formula; system; functional; Al-N bond length (3 nearest N atoms) [Å]; d(Al–N) for the 4th nearest N atom [Å]; d(Al–Ga) to the closest Ga atom [Å]
wurtzite gallium(III) nitride; aluminum interstitial, defect charge of +1; HSE06 hybrid DFT; 1.92; 1.99; 2.21